Simulation summary

compound & symmetry & method & remark & result \\
\hline
VPt$_{2}$Au & P4/mmm, tetragonal & r²SCAN & - & theoretical band gap in the presence of spin-orbit coupling 0.00 eV \\
Ta$_{3}$NbRu & C2/m, monoclinic & r²SCAN & - & mean Ta Bader volume 16.6 Å3; mean Nb Bader volume 16.2 Å3; mean Ru Bader volume 19.2 Å3 \\
Ca$_{2}$Pt$_{3}$Ge & R$\bar{3}$m, rhombohedral & r²SCAN & metallic, and in good metals electrons carry most of the heat & Pugh ratio (K/G) 2.57; longitudinal sound velocity 4.21 km s⁻¹; speed of sound (transverse waves) 2.13 km s⁻¹; average speed of sound 2.39 km s⁻¹; Debye temperature 269 K; lower limit of lattice thermal conductivity 0.67 W m-1 K-1 \\
C$_{14}$H$_{20}$O$_{5}$ & P2$_{1}$, monoclinic & HSE & - & theoretical E$_{g}$ (direct) 5.43 eV; theoretical band gap in the presence of spin-orbit coupling 5.43 eV \\
Y$_{2}$RuB$_{10}$ & Pbam, orthorhombic & r²SCAN & - & Fermi-level DOS projected onto Y 4d orbitals (per eV per Y atom) 0.18; Fermi-level DOS projected onto Ru 4d orbitals (per eV per Ru atom) 0.28; Fermi-level DOS projected onto B 2p orbitals (per eV per B atom) 0.053 \\
C$_{3}$BiH$_{9}$ & P$\bar{1}$, triclinic & r²SCAN+rVV10 & - & energy offset between the first and second valence bands 0.17 eV \\
Ba$_{4}$CrNb$_{3}$O$_{12}$ & Im$\bar{3}$m, cubic & r²SCAN+U & - & small-sphere absorption in water over the 400–700 nm range 1.1 μm²/μm³; small-sphere absorption in water over the 700–1350 nm range 18 μm²/μm³ \\
BaAuScS$_{3}$ & P2$_{1}$/m, monoclinic & r²SCAN shifted to the HSE06 gap & - & long-wavelength limit of the optical refractive index n$_{∞}$ 2.67; ε$_{inf}$ 7.15; refractive index n (λ = 589 nm) 2.92; optical birefringence (λ → ∞) 0.070; birefringence value (Δn) at λ = 589 nm 0.106; E$_{onset}$ (direct absorption, α = 1/μm) 0.86 eV \\